DFT results

With HSE06 on r2SCAN+rVV10 geometries, we obtain for Sr:ZrO2 in the antipolar Pbca phase, 3.12 cation% Sr, with compensating V_O on 1.56% of O sites (Zr31SrO63 SQS supercell, one configuration, matched to the polar phase's (001) plane at +3% biaxial strain, own lowest-energy orientation) (remark: not checked against measurements) an energy relative to the polar o-phase (Pca2_1) film of -18.5 meV per formula unit. With r2SCAN+rVV10, we obtain for Ge-doped m-ZrO2 (P21/c), 6.25 cat% Ge (Zr30Ge2O64 SQS supercell, one configuration, matched to the polar phase's (001) plane at +2% biaxial strain, own lowest-energy orientation) (remark: not checked against measurements) an energy relative to the polar o-phase (Pca2_1) film of -55.3 meV per formula unit. Calculations on P42/nmc tetragonal HfO2 containing 6.25% titanium on the metal sites (Hf30Ti2O64 SQS supercell, one configuration, matched to the polar phase's (111) plane at -1% biaxial strain, own lowest-energy orientation) with DFT-PBEsol (remark: the same calculation in r2SCAN+rVV10 missed its lab check; the tetragonal cell is distorted, and is tetragonal only on average) yield an energy relative to the polar o-phase (Pca2_1) film of 43.9 meV per formula unit. With HSE06 on r2SCAN+rVV10 geometries, we obtain for antipolar orthorhombic (Pbca) ZrO2 (clamped to the polar phase's (001) plane at -3% biaxial strain, in its own lowest orientation) (remark: not checked against measurements) an energy relative to the polar o-phase (Pca2_1) film of -77.5 meV per formula unit. Calculations on Al-substituted m-phase HfO2 (P21/c) with an Al cation fraction of 6.25% and a compensating O-vacancy fraction of 1.56% (Hf30Al2O63 SQS supercell, one configuration, matched to the polar phase's (111) plane at -2% biaxial strain, own lowest-energy orientation) with DFT (r2SCAN) (remark: not checked against measurements; the polar phase is strongly distorted; the monoclinic phase is strongly distorted) yield an energy relative to the polar o-phase (Pca2_1) film of -12.0 meV per formula unit. Calculations on Gd-substituted m-phase ZrO2 (P21/c) with a Gd cation fraction of 6.25% and a compensating O-vacancy fraction of 1.56% (Zr30Gd2O63 SQS supercell, one configuration, matched to the polar phase's (001) plane at -1% biaxial strain, own lowest-energy orientation) with HSE06 on r2SCAN+rVV10 geometries (remark: not checked against measurements) yield an energy relative to the polar o-phase (Pca2_1) film of -35.1 meV per formula unit. With r2SCAN+rVV10, we obtain for Hf0.5Zr0.5O2:Ge (Pca2₁, Ge on 6.25% of cation sites) (Hf15Zr15Ge2O64 SQS supercell, one configuration, matched to the polar phase's (111) plane at +2% biaxial strain, own lowest-energy orientation) (remark: not checked against measurements) an energy relative to the polar o-phase (Pca2_1) film of 0.0 meV per formula unit. Calculations on Ba-doped polar orthorhombic ZrO2 (Pca2₁) with Ba on 3.12% of cation sites and charge-compensating vacancies on 1.56% of O sites (Zr31BaO63 SQS supercell, one configuration, matched to the polar phase's (001) plane at -3% biaxial strain, own lowest-energy orientation) with DFT (LDA) (remark: not checked against measurements) yield an energy relative to the polar o-phase (Pca2_1) film of -60.6 meV per formula unit. Calculations on polar orthorhombic (Pca21) Hf0.5Zr0.5O2 with Al on 6.25% of the cation sites and compensating vacancies on 1.56% of the O sites (clamped to the polar phase's (111) plane at 0% biaxial strain, in its own lowest orientation, one quasi-random Hf15Zr15Al2O63 cell) with DFT (r2SCAN) (remark: not checked against measurements) yield an energy relative to the polar o-phase (Pca2_1) film of 0.0 meV per formula unit. Calculations on P21/c HfO2 (coherent with the (111) plane of the polar phase at -1% biaxial strain, in its own most stable orientation) with DFT (r2SCAN) (remark: not checked against measurements; the monoclinic phase is strongly distorted) yield an energy relative to the polar o-phase (Pca2_1) film of 10.8 meV per formula unit. With r2SCAN+rVV10, we obtain for Ba-doped polar orthorhombic HfO2 (Pca2₁) with Ba on 3.12% of cation sites and charge-compensating vacancies on 1.56% of O sites (Hf31BaO63 SQS supercell, one configuration, matched to the polar phase's (001) plane at -2% biaxial strain, own lowest-energy orientation) (remark: not checked against measurements) an energy relative to the polar o-phase (Pca2_1) film of -23.2 meV per formula unit. Calculations on centrosymmetric orthorhombic (Pbcn) Hf0.5Zr0.5O2 with Ti dopants on 6.25% of the metal sites (Hf15Zr15Ti2O64 SQS supercell, one configuration, matched to the polar phase's (001) plane at -1% biaxial strain, own lowest-energy orientation) with HSE06 on r2SCAN+rVV10 geometries (remark: not checked against measurements) yield an energy relative to the polar o-phase (Pca2_1) film of -11.7 meV per formula unit. With HSE06 on r2SCAN+rVV10 geometries, we obtain for tetragonal P42/nmc Hf0.5Zr0.5O2 with La substituting 6.25% of the cation sites and charge-compensating vacancies on 1.56% of the O sites (Hf15Zr15La2O63 SQS supercell, one configuration, matched to the polar phase's (001) plane at -2% biaxial strain, own lowest-energy orientation) (remark: the same calculation in r2SCAN+rVV10 missed its lab check) an energy relative to the polar o-phase (Pca2_1) film of 16.1 meV per formula unit. Calculations on tetragonal P42/nmc ZrO2 with Al substituting 6.25% of the cation sites and charge-compensating vacancies on 1.56% of the O sites (Zr30Al2O63 SQS supercell, one configuration, matched to the polar phase's (001) plane at 0% biaxial strain, own lowest-energy orientation) with DFT (r2SCAN) (remark: the same calculation in r2SCAN+rVV10 missed its lab check) yield an energy relative to the polar o-phase (Pca2_1) film of 1.1 meV per formula unit. Calculations on Sc-doped polar orthorhombic Hf0.5Zr0.5O2 (Pca2₁) with Sc on 6.25% of cation sites and charge-compensating vacancies on 1.56% of O sites (Hf15Zr15Sc2O63 SQS supercell, one configuration, matched to the polar phase's (001) plane at -2% biaxial strain, own lowest-energy orientation) with r2SCAN+rVV10 (remark: not checked against measurements) yield an energy relative to the polar o-phase (Pca2_1) film of -25.6 meV per formula unit. With DFT (LDA), we obtain for Sc-substituted m-phase ZrO2 (P21/c) with a Sc cation fraction of 6.25% and a compensating O-vacancy fraction of 1.56% (Zr30Sc2O63 SQS supercell, one configuration, matched to the polar phase's (111) plane at +1% biaxial strain, own lowest-energy orientation) (remark: not checked against measurements) an energy relative to the polar o-phase (Pca2_1) film of 24.1 meV per formula unit. With DFT (LDA), we obtain for Gd-doped polar orthorhombic Hf0.5Zr0.5O2 (Pca2₁) with Gd on 6.25% of cation sites and charge-compensating vacancies on 1.56% of O sites (Hf15Zr15Gd2O63 SQS supercell, one configuration, matched to the polar phase's (001) plane at +1% biaxial strain, own lowest-energy orientation) (remark: not checked against measurements) an energy relative to the polar o-phase (Pca2_1) film of -5.0 meV per formula unit. Calculations on O-deficient orthorhombic Pca2_1 HfO2 with uncompensated vacancies on 1.56% of the O sites (epitaxially constrained to the polar phase's -2% biaxially strained (001) plane, in its own most stable orientation, Hf32O63 cell) with DFT-PBEsol (remark: not checked against measurements) yield an energy relative to the polar o-phase (Pca2_1) film of -21.6 meV per formula unit. With DFT (r2SCAN), we obtain for Si-doped m-ZrO2 (P21/c), 6.25 cat% Si (Zr30Si2O64 SQS supercell, one configuration, matched to the polar phase's (111) plane at -2% biaxial strain, own lowest-energy orientation) (remark: not checked against measurements; the polar phase is strongly distorted; the monoclinic phase is strongly distorted) an energy relative to the polar o-phase (Pca2_1) film of -20.7 meV per formula unit. With DFT-PBEsol, we obtain for Y-substituted m-phase Hf0.5Zr0.5O2 (P21/c) with an Y cation fraction of 6.25% and a compensating O-vacancy fraction of 1.56% (Hf15Zr15Y2O63 SQS supercell, one configuration, matched to the polar phase's (111) plane at +3% biaxial strain, own lowest-energy orientation) (remark: not checked against measurements) an energy relative to the polar o-phase (Pca2_1) film of -44.0 meV per formula unit. Calculations on Mg-substituted m-phase HfO2 (P21/c) with a Mg cation fraction of 3.12% and a compensating O-vacancy fraction of 1.56% (Hf31MgO63 SQS supercell, one configuration, matched to the polar phase's (111) plane at +3% biaxial strain, own lowest-energy orientation) with r2SCAN+rVV10 (remark: not checked against measurements) yield an energy relative to the polar o-phase (Pca2_1) film of -50.4 meV per formula unit. Calculations on polar orthorhombic (Pca21) Hf0.5Zr0.5O2 with Ga on 6.25% of the cation sites and compensating vacancies on 1.56% of the O sites (clamped to the polar phase's (001) plane at 0% biaxial strain, in its own lowest orientation, one quasi-random Hf15Zr15Ga2O63 cell) with r2SCAN+rVV10 (remark: not checked against measurements) yield an energy relative to the polar o-phase (Pca2_1) film of 0.0 meV per formula unit. With DFT (LDA), we obtain for Ca-doped polar orthorhombic HfO2 (Pca2₁) with Ca on 3.12% of cation sites and charge-compensating vacancies on 1.56% of O sites (Hf31CaO63 SQS supercell, one configuration, matched to the polar phase's (001) plane at -3% biaxial strain, own lowest-energy orientation) (remark: not checked against measurements) an energy relative to the polar o-phase (Pca2_1) film of -63.8 meV per formula unit. Calculations on Ce-doped m-Hf0.5Zr0.5O2 (P21/c), 6.25 cat% Ce (Hf15Zr15Ce2O64 SQS supercell, one configuration, matched to the polar phase's (001) plane at +2% biaxial strain, own lowest-energy orientation) with HSE06 on r2SCAN+rVV10 geometries (remark: not checked against measurements) yield an energy relative to the polar o-phase (Pca2_1) film of -86.1 meV per formula unit. Calculations on Ca-substituted m-phase ZrO2 (P21/c) with a Ca cation fraction of 3.12% and a compensating O-vacancy fraction of 1.56% (Zr31CaO63 SQS supercell, one configuration, matched to the polar phase's (001) plane at -1% biaxial strain, own lowest-energy orientation) with DFT (r2SCAN) (remark: not checked against measurements) yield an energy relative to the polar o-phase (Pca2_1) film of -34.4 meV per formula unit. With r2SCAN+rVV10, we obtain for Y-doped polar orthorhombic ZrO2 (Pca2₁) with Y on 6.25% of cation sites and charge-compensating vacancies on 1.56% of O sites (Zr30Y2O63 SQS supercell, one configuration, matched to the polar phase's (001) plane at +1% biaxial strain, own lowest-energy orientation) (remark: not checked against measurements) an energy relative to the polar o-phase (Pca2_1) film of -5.3 meV per formula unit. With DFT (LDA), we obtain for Sr-substituted m-phase HfO2 (P21/c) with a Sr cation fraction of 3.12% and a compensating O-vacancy fraction of 1.56% (Hf31SrO63 SQS supercell, one configuration, matched to the polar phase's (111) plane at +2% biaxial strain, own lowest-energy orientation) (remark: not checked against measurements) an energy relative to the polar o-phase (Pca2_1) film of -9.4 meV per formula unit. Calculations on Mg-doped polar orthorhombic ZrO2 (Pca2₁) with Mg on 3.12% of cation sites and charge-compensating vacancies on 1.56% of O sites (Zr31MgO63 SQS supercell, one configuration, matched to the polar phase's (001) plane at +3% biaxial strain, own lowest-energy orientation) with DFT-PBEsol (remark: not checked against measurements) yield an energy relative to the polar o-phase (Pca2_1) film of -21.1 meV per formula unit. Calculations on polar orthorhombic (Pca21) ZrO2 with Ce on 6.25% of the cation sites (clamped to the polar phase's (111) plane at +2% biaxial strain, in its own lowest orientation, one quasi-random Zr30Ce2O64 cell) with HSE06 on r2SCAN+rVV10 geometries (remark: not checked against measurements) yield an energy relative to the polar o-phase (Pca2_1) film of 0.0 meV per formula unit. With DFT (LDA), we obtain for tetragonal (P42/nmc) Hf0.5Zr0.5O2 with Si on 6.25% of the cation sites (clamped to the polar phase's (001) plane at -3% biaxial strain, in its own lowest orientation, one quasi-random Hf15Zr15Si2O64 cell) (remark: the same calculation in r2SCAN+rVV10 missed its lab check; the tetragonal cell is distorted, and is tetragonal only on average) an energy relative to the polar o-phase (Pca2_1) film of -55.3 meV per formula unit. With DFT (r2SCAN), we obtain for polar orthorhombic (Pca21) HfO2 with Si on 6.25% of the cation sites (clamped to the polar phase's (001) plane at -2% biaxial strain, in its own lowest orientation, one quasi-random Hf30Si2O64 cell) (remark: not checked against measurements) an energy relative to the polar o-phase (Pca2_1) film of 0.0 meV per formula unit. With HSE06 on r2SCAN+rVV10 geometries, we obtain for Ca-doped polar orthorhombic Hf0.5Zr0.5O2 (Pca2₁) with Ca on 3.12% of cation sites and charge-compensating vacancies on 1.56% of O sites (Zr16Hf15CaO63 SQS supercell, one configuration, matched to the polar phase's (111) plane at +1% biaxial strain, own lowest-energy orientation) (remark: not checked against measurements) an energy relative to the polar o-phase (Pca2_1) film of 0.0 meV per formula unit.